Q: What does r2SCAN0 give for Ag$_{2}$KPS$_{4}$ (I-42m, no. 121)?
A: The formation energy is -0.67 eV per atom.

Q: What does revPBE+D3 give for CrB-type ScSi (Cmcm)?
A: The formation energy is -0.97 eV per atom.

Task: estimate the revPBE+D3 result for rock-salt cadmium monoxide.
Answer: formation energy -1.03 eV per atom
Measurements on it find a formation enthalpy of -258.4 kJ/mol (cubic, 298 K).

Task: estimate the PBE0 result for LaNi (Cmcm).
Answer: formation energy -0.30 eV per atom
Experiment gives LaNi (Cmcm) a formation enthalpy of -49.6 kJ/mol (298 K, high temperature calorimetry).

Task: estimate the r²SCAN result for rock-salt strontium monoselenide.
Answer: formation energy -2.38 eV per atom
Measurements on SrSe (Fm-3m) find a formation enthalpy of -385.8 kJ/mol (298 K).

Task: estimate the HSE06 result for AgI$_{3}$O$_{9}$Pd (P-1, no. 2) (remark: it relaxed far from the starting structure).
Answer: formation energy -0.21 eV per atom

Task: estimate the SCAN result for baryte (barium sulphate).
Answer: formation energy -2.49 eV per atom
As measured, it has a formation enthalpy of -1473.2 kJ/mol, or -2.5448 eV/atom (298 K).

Task: estimate the SCAN result for Cs2ZnGe3Te8 (P212121).
Answer: formation energy -0.45 eV per atom